First-principles data

Cd4MnS4Se in I-4, spins ferromagnetic; HSE06; theoretical bandgap energy 1.87 eV
ScLaAl2O6 in P-3m1; GW (G₀W₀@PBE); theoretical bandgap energy 5.25 eV
KAsSn2O6 in Amm2, #38, at 6 GPa; TPSS; theoretical bandgap energy 2.11 eV
Y2ScGaO6 in R-3, #148; GW (G₀W₀@HSE06); theoretical bandgap energy 6.79 eV